1. [Cu(C6H4O2)2]³⁻ anion in water, roughly seesaw, singlet, ligand bound by 4 phenolic O; ligand, in any protonation state: catecholate: ωB97M-V/SMD//B3LYP-D4 with no outer waters lowest Wiberg bond order from Cu to the ligand's phenolic O 0.06, highest Wiberg bond order from Cu to the ligand's phenolic O 0.21